First-principles data

Q: What does RPBE ΔSCF on r2SCAN+rVV10 geometries give for a Ti atom (bonded to 4 N, and to 2 Si of the surface) of intact adsorbed Ti(NMe2)4 on clean (001)-oriented C54 TiSi<sub>2</sub> surface (surface coverage 0.64 nm⁻²) (remark: not checked against measurements; the thin slab distorts; the surface is metastable, as it has a lower form; partly dissociated, with a bond stretched by over 18%; less sure for a transition metal in a compound)?
A: The core-level Ti 2p3/2 binding-energy shift (relative to Ti bonded to 4 N in gaseous Ti(NMe2)4, after adding the adsorbate-free surface's work function) is -1.75 eV.

Q: What does r2SCAN ΔSCF on r2SCAN+rVV10 geometries give for a Ti atom (bonded to 4 I, and to Si of the surface) of intact adsorbed TiI4 on clean Si(100)-p(2×2) surface with asymmetric dimers (surface coverage 0.85 nm⁻²) (remark: not checked against measurements; at best metastable, as a reacted form is lower; less sure, as electrons probably drifted into a level that the hole pulls down; about the mean of a spin-split line; less sure for a transition metal in a compound)?
A: The core-level Ti 2p3/2 binding-energy shift (relative to Ti bonded to 4 I in gaseous titanium tetraiodide) is -2.92 eV and the final-state (screening) part of the Ti 2p3/2 shift (relative to Ti bonded to 4 I in gaseous titanium tetraiodide) is -1.65 eV.

Task: estimate the PBEsol ΔSCF on r2SCAN+rVV10 geometries result for a surface Ti atom (bonded to 5 N, and to F of the adsorbate; 0.1 Å below the adsorbate-free surface's top heavy atom; one of 2 alike) beside intact adsorbed SiF2 on clean TiN(100) (surface coverage 0.86 nm⁻²) (remark: its lab check passed, but had no case like this).
Answer: Ti 2p3/2 relative binding energy (substrate line set to zero) 0.12 eV

Q: What does r2SCAN ΔSCF on r2SCAN+rVV10 geometries give for a surface Ti atom (bonded to 5 O, and to N of the adsorbate; 1.5 Å below the adsorbate-free surface's top heavy atom) beside intact adsorbed trimethyl(pyrrolidino)silane on hydroxylated anatase TiO2(001), with 4.7 terminal OH per nm² (coverage 0.78 per nm²) (remark: its lab check passed, but had no case like this; the real surface's full reconstruction is left out; at best metastable, as a reacted form is lower; less sure for a transition metal in a compound)?
A: The Ti 2p3/2 relative binding energy (substrate line set to zero) is -0.19 eV, the initial-state contribution to the Ti 2p3/2 core-level shift relative to the substrate peak is -0.19 eV and the Ti 2p3/2 XPS shift due to final-state effects, measured from the substrate's own peak is 0.00 eV.